DFT results

* La2Ge2Se in R-3m, rhombohedral, under 2 GPa pressure: PET-OMAD-S (machine-learned potential) V/N 24 Å³/atom
* CdGeAsSb in Cc: r2SCAN+rVV10 theoretical energy band gap 0.0 eV